First-principles data

r²SCAN+rVV10 run on brookite TiO2 alloyed with Ce on the Ti sublattice (1 Ce per 16 formula units), stress-free (remark: this method missed its lab check; the rutile cell can't hold a distortion that may lower it; these methods wrongly put other TiO2 phases below rutile; the brookite cell's phonons weren't tested) finished: energy relative to rutile = -27.2 meV per formula unit